Crystal & Symmetry & Case & Functional & Cell volume per atom [Å³ per atom] \\
\hline
CoCu2Sn2 & P3m1 & at 16 GPa & HISS & 14.5 \\
LaAgGa2Al & Imm2 & - & LDA & 19.7 \\
SrAl2S2Se2 & Cccm & - & HSE06 & 25.5 \\
ordered BeZnTe0.5S1.5 & Cm & - & HSE06 & 18.9 \\